DFT results

- Cs2N2S (space group R-3m): BEEF-vdW hole conductivity effective mass (directional harmonic mean) 2.153 m_0, Hill-averaged shear modulus GH 7.26 GPa, VRH-averaged elastic modulus E 18.47 GPa, stiffness matrix element C11 22.87 GPa, stiffness matrix element C12 9.13 GPa
- Cu3W2Zn (space group P4/mmm), on the lattice of W2Ir3Zn: DFT-LDA DOS near EF (about ±0.2 eV) 0.435 states/eV per atom
- AsGa2InSb2 (space group Cm): DFT (PBEsol) average volume per atom 28.3 Å³/atom
- Cu2HgSSe3Ti (space group Cm), +4.5% shear strain between [001] and [010]: HISS+SOC calculated minimum vertical band gap 1.720 eV, strain energy 2.957 meV/atom, shear stress σs 0.935 GPa
- AlInN3Sc (space group P3m1): TASK calculated minimum vertical band gap 3.118 eV
- CSi6Sn (space group P3m1), at 5 GPa: r2SCAN meta-GGA average volume per atom 18.3 Å³/atom
- Al2GaP3 (space group C2221): GFN1-xTB (tight binding) average volume per atom 21.8 Å³/atom
- Zr2TiSi6 (space group C222): r2SCAN meta-GGA bulk resistivity at room temperature 21.5 μΩ·cm
- Al2C2NbZr3 (space group P3m1): DFT (PBEsol) average volume per atom 16.2 Å³/atom
- Cu2InNi2Sn (space group I4mm): HSE06 hybrid DFT DOS near EF (about ±0.2 eV) 0.307 states/eV per atom
- Al5N3O3 (space group Pmm2): r2SCAN meta-GGA formation energy per atom -2.28 eV atom⁻¹
- NaLaSnO4 (space group P4/nmm): DD-r²SCANH calculated minimum vertical band gap 5.232 eV
- VNiSi (space group Imma): rev-vdW-DF2 DOS near EF (about ±0.2 eV) 0.824 states/eV per atom
- AlBN2 (space group R3m): DFT-LDA average volume per atom 8.0 Å³/atom
- GeO6PbSc2 (space group R3), on the lattice of PbSc2SnO6: MACE-MPA-0 (machine-learned potential) (remark: without LO-TO splitting) highest optical phonon frequency at Γ 581 1/cm
- OScZr (space group P4/nmm): DFT (PBEsol) DOS near EF (about ±0.2 eV) 0.651 states/eV per atom, Hill-averaged shear modulus GH 71.03 GPa, VRH-averaged elastic modulus E 181.7 GPa, stiffness matrix element C11 246.2 GPa, stiffness matrix element C12 86.23 GPa, stiffness matrix element C13 95.85 GPa
- GeLa2Ni3 (space group R-3m): DFT (PBEsol) lowest ω_opt(Γ) (< 0 if imaginary) 75.02 1/cm
- Hg4Mg3Se2Te5 (space group R3m): DFT (PBEsol) lowest ω_opt(Γ) (< 0 if imaginary) 13.19 1/cm
- RhScTe (space group F-43m), +1.5% biaxial strain in the (001) plane: r2SCAN meta-GGA average volume per atom 20.9 Å³/atom
- L10 IrV (space group P4/mmm), +5.4% shear strain between [110] and [001]: TPSS DOS near EF (about ±0.2 eV) 1.086 states/eV per atom, ⟨vF⟩ 4.408 10⁵ m/s, strain energy 20.74 meV/atom, shear stress σs 8.952 GPa
- GeRh2Zn (space group Fm-3m): SOGGA calculated electronic band gap 0.00 eV
- CoMoP (space group P-62m): DFT-LDA (remark: doubtful: it includes the strain energy of another functional's geometry) formation energy per atom -0.74 eV atom⁻¹
- LaOsSi3 (space group I4mm): DFT (PBEsol) average volume per atom 17.9 Å³/atom
- ScIn3AlN5 (space group R3m): r²SCAN+D3(BJ) formation energy per atom -0.70 eV atom⁻¹
- Co3Si2 (space group R-3m): DFT-LDA net magnetization 0.11 μB per atom
- CaPdSn (space group P4/nmm): SevenNet-l3i5 (machine-learned potential) lowest ω_opt(Γ) (< 0 if imaginary) 28.36 1/cm
- S6SnTiZr (space group P3m1): HSE06+D3(BJ) formation energy per atom -1.33 eV atom⁻¹
- GaLiSSe (space group R3m): HSE06+D3(BJ) calculated minimum vertical band gap 1.028 eV
- Au2Zn (space group Cmc21), on the lattice of Au2Al: WC DOS near EF (about ±0.2 eV) 0.301 states/eV per atom
- BrIPb (space group P21/m), +2% biaxial strain in the (100) plane: r²SCAN+rVV10 lattice parameter along the a axis 7.233 Å, b-axis lattice constant 4.573 Å, unit-cell edge length c 7.907 Å, theoretical density 5.706 g/cc, mean nearest-neighbor separation 3.120 Å, shortest bond length from Pb to its first coordination sphere 3.064 Å
- B2CS (space group I-42d): M05 calculated electronic band gap 3.04 eV
- CsH2I4Na (space group I422): MS0 calculated electronic band gap 3.60 eV